Relaxed structures from a DFT study of a Ge dangling bond (backed by two Si and one Ge) near the interface of SiO2 on relaxed Si0.25Ge0.75(001)

They can include metastable forms and reference structures, such as a clean host or a free molecule. Learned potentials proposed many of the starting structures, and made any amorphous part.

A reaction's end (FGe70H5O72Si66), relaxed in r2SCAN:
214
Lattice="11.2212 0 0 0 11.2212 0 0.0683 0.5976 30.4881" pbc="T T T"
O 10.567 5.573 0.097
O 11.138 0.316 0.348
O 3.574 11.122 0.436
Ge 6.676 1.173 0.497
Ge 1.67 7.423 0.473
O 5.373 9.298 0.457
Si 4.796 4.818 0.704
Si 6.683 6.378 0.716
Si 0.971 1.485 0.805
Si 10.082 10.371 0.817
Si 9.639 4.495 0.886
Si 5.885 8.367 1.71
Si 2.761 0.374 1.813
Ge 5.669 2.935 1.92
Ge 2.906 5.814 1.86
Ge 8.344 0.185 2.024
Ge 0.099 8.642 1.951
Ge 11.054 3.037 2.1
Ge 8.309 5.746 2.317
Ge 4.174 1.601 3.321
Ge 1.459 4.405 3.324
Ge 4.298 7.261 3.276
Ge 7.048 9.818 3.315
Ge 1.58 10.023 3.307
Ge 9.861 7.269 3.412
Ge 9.711 1.595 3.509
Ge 7.01 4.189 3.582
Ge 0.036 0.134 4.739
Si 2.829 3.003 4.747
Si 2.913 8.619 4.736
Ge 5.586 11.302 4.681
Ge 5.566 5.742 4.784
Ge 0.029 5.781 4.768
Si 8.477 8.609 4.817
Si 8.435 2.937 4.98
Ge 1.438 1.593 6.124
Ge 1.471 7.219 6.115
Ge 7.06 7.166 6.136
Si 4.228 9.969 6.148
Ge 6.996 1.482 6.181
Si 4.173 4.359 6.167
Si 9.857 4.378 6.193
Si 9.855 9.976 6.164
Ge 2.844 0.152 7.538
Ge 5.587 2.953 7.545
Ge 5.63 8.589 7.533
Ge 0.027 2.98 7.557
Ge 2.816 5.767 7.555
Ge 8.456 5.762 7.571
Ge 0.026 8.589 7.552
Ge 8.461 11.339 7.574
Ge 4.202 1.573 9.004
Ge 9.846 1.568 8.981
Ge 7.048 4.326 8.974
Ge 1.427 4.358 8.997
Ge 4.219 7.189 8.966
Ge 9.828 7.193 9
Ge 7.049 9.948 8.993
Ge 1.451 9.965 8.992
Si 2.83 2.987 10.384
Si 8.477 2.965 10.365
Ge 5.604 5.743 10.365
Ge 11.209 5.738 10.403
Si 2.853 8.576 10.383
Si 8.429 8.584 10.389
Ge 5.635 11.371 10.4
Ge 11.241 11.363 10.407
Si 4.192 4.36 11.747
Si 4.235 9.95 11.749
Si 9.801 9.954 11.741
Ge 1.46 1.596 11.788
Ge 7.097 1.596 11.769
Si 9.814 4.321 11.777
Ge 1.443 7.157 11.759
Ge 7.022 7.171 11.757
Ge 5.651 3.047 13.111
Ge 8.411 5.719 13.14
Ge 11.174 8.542 13.099
Ge 2.906 11.373 13.143
Ge 11.241 2.995 13.207
Ge 2.812 5.707 13.199
Ge 5.583 8.557 13.182
Ge 8.483 11.362 13.186
Ge 1.383 9.964 14.43
Ge 4.381 1.583 14.534
Ge 9.85 1.594 14.643
Ge 9.825 7.071 14.561
Ge 4.126 7.179 14.631
Ge 7.09 9.898 14.571
Ge 1.463 4.301 14.72
Ge 6.938 4.474 14.651
Si 8.33 2.989 15.919
Si 8.511 8.524 15.945
Si 2.647 8.579 15.914
Si 2.96 2.841 15.995
Ge 5.746 11.325 15.985
Ge 0.104 11.356 15.991
Ge 11.229 5.772 16.134
Ge 5.542 5.942 16.171
Ge 3.76 10.342 17.047
Si 2.099 0.882 17.125
Si 10.318 9.502 17.127
Si 7.206 1.505 17.321
Si 0.829 7.795 17.261
Si 4.28 4.283 17.414
Ge 9.628 4.314 17.436
Si 7.006 7.473 17.46
F 1.3 3.491 17.855
H 0.357 3.355 18.045
O 8.451 0.886 18.24
H 10.352 3.114 18.155
Si 5.598 2.668 18.541
O 7.626 6.42 18.526
O 6.444 8.674 18.456
H 3.976 9.992 18.515
O 3.343 4.988 18.605
O 9.885 9.915 18.669
O 1.9 0.925 18.782
O 1.064 7.64 18.9
O 4.405 1.65 19.025
Si 8.797 5.605 19.266
Si 9.022 11.092 19.372
O 0.874 5.173 19.747
O 9.956 6.635 19.746
Si 2.982 1.592 19.79
O 6.363 3.182 19.875
Si 2.383 4.59 19.858
Si 0.336 6.682 19.988
Si 6.636 9.232 19.974
O 7.707 10.438 20.061
O 2.403 3.029 20.195
O 9.999 0.633 20.443
O 8.16 4.909 20.588
O 5.212 9.766 20.561
Si 6.728 4.262 21.002
O 5.545 5.358 21.041
O 7.143 8.054 20.992
O 3.258 0.824 21.165
O 2.926 5.258 21.219
O 4.072 7.536 21.285
O 0.646 7.207 21.479
Si 4.24 5.997 21.733
Si 4.455 9.015 21.795
Si 10.577 11.481 21.925
O 10.05 9.973 22.149
O 0.966 11.448 22.179
O 3.127 9.766 22.311
O 6.861 3.469 22.387
Si 2.569 11.295 22.401
Si 6.963 7.999 22.607
O 9.929 1.267 23.005
O 5.589 8.813 22.965
O 6.905 6.47 23.125
Si 0.527 6.943 23.065
O 4.267 5.848 23.345
O 11.019 5.536 23.375
O 8.202 8.632 23.376
Si 9.696 9.169 23.493
O 10.822 8.065 23.749
O 3.094 0.657 23.817
O 1.963 7.003 23.78
Si 6.585 3.044 23.915
O 5.2 2.237 24.066
Si 9.348 1.977 24.335
O 9.841 3.492 24.319
O 7.734 1.998 24.356
Si 3.223 6.31 24.496
Si 10.137 5.026 24.63
Si 7.178 5.933 24.639
O 6.592 4.423 24.788
O 8.778 5.877 24.833
O 9.661 10.129 24.756
Si 4.086 1.388 24.872
O 2.789 5.011 25.339
O 3.917 7.393 25.468
O 9.857 1.262 25.699
O 3.191 2.44 25.699
O 6.518 6.998 25.679
O 4.772 11.588 25.944
O 10.98 5.149 25.996
Si 10.242 10.941 25.986
O 0.633 10.785 26.101
Si 3.221 3.883 26.4
Si 5.197 7.601 26.437
O 5.238 9.167 26.865
O 4.664 4.206 27.047
Si 4.522 10.589 27.21
O 9.593 10.323 27.337
O 2.915 10.435 27.368
Si 1.435 11.033 27.493
O 2.199 3.857 27.627
Si 10.737 5.083 27.584
O 1.337 1.386 27.805
O 5.036 6.721 27.789
O 9.233 5.587 27.935
O 10.95 3.563 28.146
Si 5.248 5.166 28.203
O 6.808 4.751 28.327
O 0.585 6.102 28.267
Si 1.186 2.874 28.387
O 5.048 11.173 28.648
Si 10.303 9.764 28.68
O 0.643 10.235 28.662
O 10.341 8.164 28.851
Si 8.077 5.43 29.052
Si 0.176 7.089 29.49
O 4.521 4.963 29.635
H 7.432 2.318 29.74
O 7.539 6.83 29.723
O 1.569 2.843 29.949
O 9.493 10.395 29.922
O 8.676 4.475 30.238
Si 5.102 11.341 30.284
H 2.744 9.044 30.437

A reaction's end (FGe70H5O72Si66), relaxed in r2SCAN:
214
Lattice="11.2212 0 0 0 11.2212 0 0.0683 0.5976 30.4881" pbc="T T T"
O 10.584 5.562 0.1
O 11.142 0.318 0.347
O 3.58 11.125 0.44
Ge 6.679 1.178 0.497
Ge 1.678 7.427 0.475
O 5.379 9.3 0.456
Si 4.803 4.822 0.706
Si 6.689 6.382 0.716
Si 0.976 1.486 0.808
Si 10.088 10.374 0.819
Si 9.645 4.494 0.888
Si 5.891 8.371 1.711
Si 2.767 0.379 1.817
Ge 5.675 2.94 1.924
Ge 2.913 5.818 1.861
Ge 8.349 0.191 2.024
Ge 0.105 8.647 1.952
Ge 11.059 3.038 2.103
Ge 8.317 5.752 2.316
Ge 4.178 1.609 3.323
Ge 1.463 4.412 3.322
Ge 4.304 7.267 3.276
Ge 7.052 9.825 3.314
Ge 1.585 10.029 3.309
Ge 9.866 7.276 3.411
Ge 9.715 1.599 3.511
Ge 7.017 4.197 3.583
Ge 0.041 0.14 4.74
Si 2.832 3.013 4.747
Si 2.92 8.626 4.736
Ge 5.592 11.311 4.68
Ge 0.035 5.79 4.766
Ge 5.572 5.751 4.784
Si 8.482 8.618 4.815
Si 8.441 2.944 4.981
Ge 1.44 1.603 6.124
Ge 1.475 7.228 6.113
Ge 7.065 7.176 6.134
Si 4.234 9.979 6.147
Ge 6.999 1.492 6.181
Si 4.176 4.37 6.166
Si 9.865 4.387 6.191
Si 9.857 9.986 6.164
Ge 2.851 0.165 7.534
Ge 5.588 2.964 7.542
Ge 0.031 8.6 7.549
Ge 5.636 8.601 7.532
Ge 0.032 2.991 7.56
Ge 2.82 5.781 7.556
Ge 8.463 5.772 7.565
Ge 8.464 11.35 7.575
Ge 4.208 1.583 9.006
Ge 9.841 1.585 8.983
Ge 7.048 4.341 8.964
Ge 1.44 4.367 8.998
Ge 4.22 7.209 8.967
Ge 9.832 7.204 8.993
Ge 1.455 9.983 8.984
Ge 7.05 9.961 8.995
Si 2.845 3 10.391
Si 8.457 2.976 10.364
Ge 11.214 5.749 10.392
Ge 5.608 5.758 10.356
Si 2.859 8.608 10.383
Si 8.434 8.594 10.385
Ge 0.029 11.385 10.4
Ge 5.636 11.382 10.407
Ge 1.451 7.174 11.736
Si 9.807 9.974 11.724
Ge 1.476 1.602 11.789
Ge 7.08 1.615 11.788
Si 9.806 4.334 11.753
Si 4.23 4.366 11.753
Ge 7.015 7.192 11.752
Si 4.224 9.985 11.768
Ge 8.406 5.726 13.122
Ge 11.193 8.571 13.073
Ge 5.615 3.014 13.176
Ge 11.235 3.015 13.172
Ge 2.837 5.73 13.161
Ge 5.58 8.582 13.182
Ge 2.939 11.437 13.19
Ge 8.485 11.374 13.171
Ge 1.402 9.978 14.41
Ge 9.781 7.139 14.51
Ge 9.885 1.585 14.617
Ge 1.455 4.343 14.642
Ge 4.134 7.183 14.625
Ge 7.061 9.957 14.565
Ge 4.207 1.76 14.701
Ge 6.972 4.479 14.661
Si 8.389 2.957 15.938
Si 2.663 8.598 15.903
Si 8.475 8.563 15.919
Ge 5.716 11.417 15.947
Ge 0.049 5.877 16.033
Ge 0.1 11.332 15.979
Ge 5.54 5.92 16.157
Si 2.587 3.001 16.328
Ge 3.787 10.35 17.034
Si 10.289 9.508 17.105
Si 2.063 0.815 17.176
Si 0.83 7.849 17.248
Si 7.198 1.515 17.343
Ge 9.695 4.459 17.289
F 1.373 3.595 17.448
Si 4.253 4.309 17.436
Si 7.019 7.434 17.411
O 8.427 0.892 18.284
O 7.734 6.343 18.394
Si 5.556 2.66 18.538
H 11.001 2.843 18.547
O 6.461 8.582 18.46
H 4.005 9.962 18.492
H 10.298 2.618 18.701
O 3.413 5.084 18.665
O 9.867 9.909 18.654
O 1.878 0.779 18.845
O 1.033 7.675 18.89
O 4.381 1.603 18.996
Si 8.847 5.573 19.263
Si 9.001 11.066 19.383
O 0.901 5.195 19.688
Si 2.958 1.562 19.768
Si 2.397 4.598 19.833
O 9.962 6.616 19.794
O 6.268 3.161 19.91
O 2.33 3.016 19.996
Si 0.352 6.69 19.981
Si 6.633 9.171 19.964
O 7.692 10.386 20.058
O 9.974 0.603 20.458
O 8.138 4.86 20.528
O 5.197 9.697 20.526
Si 6.698 4.253 20.997
O 7.138 7.999 20.988
O 5.55 5.385 21.057
O 3.253 0.926 21.209
O 2.93 5.136 21.26
O 3.978 7.498 21.275
O 0.681 7.175 21.481
Si 4.209 5.967 21.738
Si 4.417 8.973 21.761
Si 10.575 11.46 21.933
O 10.068 9.946 22.156
O 0.965 11.452 22.175
O 3.12 9.787 22.255
O 6.867 3.483 22.392
Si 2.57 11.315 22.398
Si 6.945 7.973 22.603
O 5.548 8.756 22.933
O 9.92 1.24 23.014
O 6.924 6.452 23.138
Si 0.522 6.911 23.065
O 11.029 5.494 23.372
O 4.258 5.853 23.352
O 8.161 8.664 23.363
Si 9.677 9.143 23.49
O 10.771 8.005 23.728
O 3.093 0.632 23.834
O 1.947 7.001 23.802
Si 6.58 3.039 23.914
O 5.195 2.23 24.056
O 7.726 1.989 24.349
Si 9.339 1.955 24.341
O 9.847 3.466 24.336
Si 3.217 6.311 24.507
Si 10.145 5.001 24.635
Si 7.185 5.917 24.653
O 6.589 4.41 24.799
O 8.786 5.853 24.842
O 9.673 10.088 24.765
Si 4.088 1.381 24.874
O 2.792 5.01 25.348
O 3.919 7.395 25.474
O 9.835 1.231 25.703
O 3.195 2.437 25.698
O 6.521 6.989 25.685
O 4.78 11.587 25.948
O 10.991 5.138 25.999
Si 10.239 10.915 25.991
O 0.632 10.778 26.105
Si 3.225 3.878 26.405
Si 5.2 7.597 26.442
O 5.242 9.164 26.868
O 4.669 4.201 27.052
Si 4.526 10.588 27.213
O 9.592 10.3 27.343
O 2.918 10.435 27.367
Si 1.436 11.029 27.496
O 2.203 3.85 27.63
Si 10.745 5.081 27.587
O 1.337 1.381 27.808
O 5.036 6.718 27.792
O 9.24 5.587 27.935
O 10.954 3.562 28.153
Si 5.254 5.162 28.206
O 6.815 4.753 28.326
O 0.592 6.102 28.266
Si 1.19 2.87 28.391
Si 10.306 9.755 28.688
O 0.646 10.229 28.665
O 5.05 11.174 28.65
O 10.344 8.157 28.866
Si 8.083 5.433 29.052
Si 0.187 7.085 29.495
O 4.529 4.96 29.639
H 7.432 2.324 29.74
O 7.545 6.833 29.721
O 9.497 10.395 29.925
O 1.576 2.842 29.952
O 8.681 4.478 30.239
Si 5.106 11.344 30.287
H 2.751 9.047 30.434

A reaction's end (FGe70H5O72Si66), relaxed in r2SCAN:
214
Lattice="11.2212 0 0 0 11.2212 0 0.0683 0.5976 30.4881" pbc="T T T"
O 10.593 5.551 0.104
O 11.147 0.321 0.353
O 3.58 11.129 0.44
Ge 6.682 1.176 0.5
Ge 1.68 7.423 0.478
O 5.377 9.303 0.459
Si 4.802 4.821 0.711
Si 6.687 6.383 0.721
Si 0.977 1.491 0.815
Si 10.091 10.377 0.823
Si 9.642 4.491 0.888
Si 5.889 8.373 1.714
Si 2.769 0.38 1.818
Ge 5.678 2.939 1.925
Ge 2.913 5.816 1.867
Ge 8.351 0.189 2.03
Ge 0.108 8.646 1.954
Ge 11.054 3.037 2.111
Ge 8.318 5.753 2.317
Ge 4.182 1.606 3.326
Ge 1.463 4.409 3.328
Ge 4.306 7.265 3.281
Ge 7.054 9.822 3.319
Ge 1.589 10.027 3.311
Ge 9.87 7.274 3.415
Ge 9.716 1.595 3.519
Ge 7.021 4.195 3.584
Ge 0.044 0.136 4.744
Si 2.922 8.624 4.741
Ge 5.594 11.308 4.686
Si 2.835 3.008 4.752
Ge 5.576 5.747 4.787
Ge 0.037 5.787 4.773
Si 8.485 8.613 4.819
Si 8.443 2.942 4.987
Ge 1.444 1.596 6.129
Ge 1.48 7.224 6.119
Ge 7.07 7.169 6.139
Ge 7.002 1.488 6.187
Si 4.183 4.364 6.169
Si 9.868 4.383 6.2
Si 4.237 9.974 6.153
Si 9.863 9.98 6.167
Ge 2.852 0.158 7.542
Ge 5.594 2.96 7.55
Ge 5.641 8.594 7.536
Ge 0.036 2.984 7.566
Ge 2.827 5.773 7.558
Ge 8.466 5.766 7.575
Ge 0.035 8.595 7.556
Ge 8.469 11.345 7.577
Ge 4.21 1.579 9.008
Ge 9.848 1.575 8.988
Ge 7.057 4.333 8.98
Ge 1.446 4.361 9.001
Ge 4.23 7.195 8.971
Ge 9.839 7.197 9.002
Ge 1.459 9.974 8.996
Ge 7.06 9.951 8.995
Si 2.85 2.996 10.396
Si 8.476 2.969 10.377
Ge 11.222 5.739 10.399
Ge 5.617 5.752 10.371
Si 2.863 8.584 10.384
Si 8.441 8.588 10.391
Ge 0.029 11.374 10.411
Ge 5.644 11.376 10.399
Si 4.243 9.96 11.749
Si 9.813 9.961 11.739
Ge 1.467 1.611 11.793
Ge 7.09 1.597 11.783
Si 9.828 4.327 11.773
Si 4.219 4.368 11.764
Ge 1.457 7.157 11.753
Ge 7.037 7.179 11.764
Ge 8.432 5.722 13.137
Ge 11.187 8.542 13.086
Ge 2.909 11.383 13.141
Ge 11.247 3.007 13.216
Ge 5.665 3.053 13.153
Ge 2.832 5.717 13.2
Ge 5.594 8.572 13.18
Ge 8.49 11.366 13.182
Ge 1.395 9.959 14.415
Ge 4.346 1.601 14.563
Ge 9.846 1.602 14.636
Ge 9.842 7.084 14.551
Ge 4.147 7.189 14.629
Ge 7.09 9.917 14.573
Ge 1.453 4.344 14.725
Ge 7.01 4.457 14.674
Si 8.513 8.523 15.925
Si 2.671 8.598 15.913
Si 2.895 2.868 16.03
Si 8.432 3.02 15.99
Ge 0.087 11.346 15.953
Ge 5.76 11.367 15.988
Ge 11.247 5.816 16.14
Ge 5.583 5.923 16.126
Ge 3.776 10.373 17.027
Si 2.048 0.863 17.117
Si 10.312 9.507 17.105
Si 7.224 1.536 17.335
Si 0.843 7.842 17.253
Si 4.305 4.281 17.35
Si 7.07 7.381 17.427
Ge 9.908 4.206 17.497
H 10.93 3.159 17.969
O 8.438 0.876 18.254
O 7.756 6.274 18.394
Si 5.582 2.677 18.542
O 3.348 5.042 18.497
O 6.481 8.536 18.453
H 3.978 10.028 18.499
O 9.888 9.912 18.648
O 1.869 0.817 18.782
O 1.041 7.739 18.905
O 4.359 1.675 19.011
Si 8.9 5.51 19.242
Si 9.009 11.065 19.368
O 0.934 5.257 19.621
Si 2.92 1.601 19.729
Si 2.412 4.645 19.747
O 9.969 6.624 19.766
O 2.201 3.053 19.864
O 6.269 3.205 19.909
Si 6.645 9.156 19.945
Si 0.347 6.731 19.968
O 7.691 10.38 20.021
O 9.96 0.603 20.449
O 8.178 4.862 20.548
O 5.2 9.689 20.484
H 0.732 2.935 20.776
Si 6.732 4.286 21.001
O 5.6 5.443 21.041
O 7.143 8.01 20.996
O 3.153 1.024 21.199
O 3.017 5.102 21.157
O 3.957 7.511 21.269
F 11.26 2.89 21.408
O 0.695 7.156 21.479
Si 4.238 5.982 21.709
Si 4.411 8.995 21.729
Si 10.543 11.49 21.937
O 10.051 9.958 22.142
O 3.122 9.84 22.188
O 0.931 11.441 22.21
O 6.842 3.51 22.4
Si 2.536 11.347 22.388
Si 6.935 8.001 22.608
O 5.53 8.786 22.912
O 9.831 1.19 23.047
Si 0.511 6.906 23.064
O 6.9 6.486 23.158
O 4.228 5.831 23.317
O 11.031 5.488 23.38
O 8.142 8.697 23.374
Si 9.669 9.158 23.477
O 10.748 8 23.7
O 3.092 0.642 23.818
O 1.937 7.005 23.805
Si 6.554 3.071 23.924
O 5.168 2.259 24.06
O 9.848 3.45 24.346
O 7.691 2.026 24.384
Si 9.303 1.953 24.36
Si 3.213 6.307 24.491
Si 10.142 4.987 24.632
Si 7.181 5.937 24.663
O 6.554 4.444 24.806
O 8.781 5.842 24.832
O 9.691 10.073 24.773
Si 4.073 1.39 24.872
O 2.799 5.012 25.347
O 3.94 7.391 25.44
O 9.791 1.224 25.725
O 3.172 2.433 25.706
O 6.54 7.01 25.71
O 4.767 11.592 25.942
O 10.981 5.134 26.001
Si 10.227 10.915 25.998
O 0.622 10.804 26.117
Si 3.215 3.877 26.408
Si 5.197 7.601 26.438
O 5.223 9.167 26.869
O 4.659 4.186 27.064
Si 4.515 10.595 27.212
O 9.586 10.287 27.348
O 2.909 10.448 27.374
Si 1.426 11.041 27.507
O 2.188 3.861 27.63
Si 10.737 5.086 27.588
O 1.331 1.39 27.834
O 5.011 6.713 27.782
O 9.233 5.596 27.937
O 10.945 3.571 28.168
Si 5.242 5.162 28.206
O 6.806 4.762 28.326
O 0.586 6.111 28.262
Si 1.182 2.883 28.403
O 5.048 11.177 28.649
Si 10.301 9.754 28.695
O 0.64 10.228 28.671
O 10.337 8.157 28.888
Si 8.076 5.438 29.052
Si 0.186 7.083 29.5
O 4.525 4.965 29.643
H 7.44 2.323 29.745
O 7.538 6.837 29.725
O 9.494 10.402 29.931
O 1.573 2.861 29.964
O 8.673 4.483 30.24
Si 5.106 11.345 30.285
H 2.754 9.043 30.44

A reaction's end (FGe70H5O72Si66), relaxed in r2SCAN:
214
Lattice="11.2212 0 0 0 11.2212 0 0.0683 0.5976 30.4881" pbc="T T T"
O 10.594 5.553 0.102
O 11.147 0.313 0.355
O 3.582 11.126 0.439
Ge 6.686 1.171 0.497
Ge 1.683 7.422 0.477
O 5.38 9.299 0.46
Si 4.806 4.818 0.71
Si 6.69 6.38 0.722
Si 0.977 1.486 0.809
Si 10.091 10.37 0.827
Si 9.646 4.49 0.886
Si 5.893 8.37 1.714
Si 2.771 0.378 1.817
Ge 5.683 2.934 1.924
Ge 2.918 5.814 1.866
Ge 8.353 0.186 2.031
Ge 0.112 8.641 1.955
Ge 11.06 3.034 2.107
Ge 8.323 5.749 2.317
Ge 4.188 1.601 3.325
Ge 1.47 4.404 3.326
Ge 4.311 7.26 3.281
Ge 7.06 9.817 3.32
Ge 1.594 10.023 3.31
Ge 9.876 7.267 3.416
Ge 9.723 1.592 3.517
Ge 7.027 4.189 3.584
Ge 0.051 0.131 4.743
Si 2.929 8.619 4.74
Ge 5.601 11.303 4.686
Si 2.844 3.004 4.75
Ge 5.583 5.742 4.786
Ge 0.046 5.781 4.773
Si 8.493 8.609 4.82
Si 8.451 2.937 4.987
Ge 1.453 1.591 6.126
Ge 1.489 7.219 6.12
Ge 7.078 7.164 6.138
Ge 7.012 1.482 6.187
Si 4.191 4.359 6.17
Si 9.877 4.376 6.199
Si 4.245 9.968 6.152
Si 9.872 9.974 6.168
Ge 2.862 0.153 7.539
Ge 5.65 8.588 7.536
Ge 0.047 2.976 7.564
Ge 5.605 2.955 7.55
Ge 2.837 5.767 7.56
Ge 8.476 5.761 7.572
Ge 0.045 8.589 7.557
Ge 8.48 11.34 7.578
Ge 4.22 1.572 9.007
Ge 9.863 1.567 8.99
Ge 7.072 4.326 8.979
Ge 1.455 4.351 9
Ge 4.243 7.189 8.972
Ge 9.849 7.188 9.002
Ge 7.071 9.945 8.996
Ge 1.472 9.969 8.994
Si 2.859 2.987 10.396
Si 8.496 2.965 10.377
Ge 5.634 5.745 10.371
Ge 11.231 5.728 10.4
Si 2.876 8.581 10.383
Si 8.453 8.579 10.391
Ge 0.045 11.366 10.414
Ge 5.655 11.37 10.396
Ge 1.466 7.152 11.742
Si 9.828 9.948 11.739
Ge 1.48 1.604 11.8
Ge 7.106 1.595 11.773
Si 9.84 4.319 11.786
Si 4.234 4.36 11.757
Ge 7.051 7.172 11.769
Si 4.258 9.955 11.75
Ge 5.683 3.049 13.145
Ge 11.197 8.522 13.089
Ge 2.927 11.376 13.146
Ge 0.044 3.002 13.23
Ge 2.853 5.723 13.181
Ge 8.445 5.718 13.152
Ge 5.609 8.566 13.184
Ge 8.501 11.359 13.169
Ge 1.419 9.929 14.406
Ge 4.388 1.586 14.557
Ge 9.858 1.569 14.635
Ge 9.86 7.064 14.579
Ge 4.161 7.18 14.628
Ge 7.116 9.908 14.568
Ge 1.508 4.351 14.716
Ge 7.009 4.46 14.684
Si 8.529 8.523 15.936
Si 2.685 8.579 15.915
Ge 0.119 11.306 15.94
Si 2.959 2.857 16.019
Si 8.418 2.997 15.986
Ge 5.781 11.344 15.983
H 0.169 2.97 16.17
Ge 0.056 5.798 16.18
Ge 5.577 5.928 16.15
H 0.24 2.668 16.848
Ge 3.802 10.35 17.02
Si 2.095 0.843 17.109
Si 10.325 9.506 17.12
Si 7.203 1.537 17.335
Si 0.855 7.842 17.27
Si 4.278 4.305 17.391
Si 7.032 7.45 17.438
Ge 9.751 4.301 17.57
O 8.409 0.883 18.267
O 6.456 8.637 18.436
F 10.631 3.085 18.531
O 3.264 5.072 18.482
O 7.672 6.385 18.48
H 4.003 10.007 18.491
Si 5.58 2.699 18.555
O 9.893 9.942 18.653
O 1.918 0.805 18.768
O 1.052 7.746 18.922
O 4.4 1.67 19.053
Si 8.826 5.638 19.319
Si 9.01 11.092 19.376
O 0.861 5.265 19.641
Si 2.933 1.616 19.736
Si 2.34 4.638 19.747
O 9.943 6.719 19.799
O 2.247 3.057 19.856
O 6.365 3.238 19.869
Si 0.332 6.757 19.985
Si 6.631 9.201 19.952
O 7.708 10.396 20.058
O 9.966 0.621 20.466
O 5.192 9.733 20.506
O 8.148 4.971 20.636
Si 6.711 4.312 21.008
O 5.533 5.417 21.022
O 7.108 8.022 20.981
O 2.939 5.154 21.148
O 3.168 1.019 21.203
O 3.954 7.532 21.253
O 0.684 7.189 21.495
Si 4.187 5.993 21.691
Si 4.4 9.01 21.734
Si 10.545 11.474 21.941
O 3.104 9.839 22.203
O 10.046 9.956 22.163
O 0.931 11.466 22.198
O 6.808 3.508 22.391
Si 2.538 11.355 22.386
Si 6.912 7.996 22.595
O 5.516 8.788 22.918
O 9.881 1.243 23.028
O 6.874 6.478 23.141
Si 0.499 6.919 23.074
O 4.199 5.843 23.301
O 11.016 5.494 23.366
O 8.131 8.676 23.36
Si 9.648 9.15 23.492
O 10.735 8.003 23.73
O 3.081 0.645 23.824
O 1.916 7.01 23.828
Si 6.547 3.066 23.917
O 5.168 2.249 24.067
O 7.699 2.024 24.352
Si 9.311 1.964 24.352
O 9.846 3.465 24.358
Si 3.201 6.307 24.491
Si 10.131 5.007 24.63
Si 7.166 5.937 24.648
O 6.555 4.438 24.801
O 8.767 5.855 24.815
O 9.644 10.082 24.776
Si 4.069 1.384 24.876
O 2.798 5.003 25.341
O 3.929 7.384 25.445
O 9.789 1.227 25.715
O 3.172 2.429 25.713
O 6.528 7.009 25.696
O 4.767 11.586 25.942
O 10.975 5.165 25.993
Si 10.209 10.915 25.997
O 0.604 10.79 26.106
Si 3.217 3.875 26.408
Si 5.19 7.597 26.436
O 5.215 9.162 26.868
O 4.66 4.186 27.061
Si 4.508 10.591 27.21
O 9.574 10.294 27.353
O 2.899 10.451 27.362
Si 1.415 11.04 27.493
O 2.19 3.861 27.63
Si 10.736 5.097 27.581
O 1.313 1.391 27.808
O 5.016 6.71 27.782
O 9.232 5.602 27.934
O 10.942 3.577 28.147
Si 5.246 5.159 28.205
O 6.809 4.759 28.324
O 0.588 6.113 28.26
Si 1.175 2.881 28.39
O 5.04 11.169 28.648
Si 10.296 9.756 28.695
O 0.635 10.234 28.664
O 10.339 8.159 28.883
Si 8.078 5.438 29.051
Si 0.188 7.086 29.499
O 4.529 4.961 29.643
H 7.445 2.317 29.743
O 7.54 6.836 29.725
O 9.492 10.397 29.936
O 1.563 2.848 29.951
O 8.679 4.481 30.235
Si 5.106 11.341 30.284
H 2.756 9.043 30.438
